[r2SCAN+rVV10] bare Ta(110), surface Ta atom (bonded to 10 Ta, and to 2 C and O of the adsorbate; level with the adsorbate-free surface's top heavy atom) beside the adsorbed product of the step W(CO)5* → W(CO)4* + CO* (earlier: W(CO)6 dissociates at its bond to CO), coverage 0.81 per nm² (remark: the product may have lower forms): shortest Ta–Ta bond = 2.73 angstrom, longest Ta–Ta bond length = 3.65 angstrom, min. Ta-C bond length (C in adsorbate) = 2.01 angstrom, longest Ta–C bond length to the adsorbate = 2.22 angstrom, surface–adsorbate Ta–O bond length = 2.27 angstrom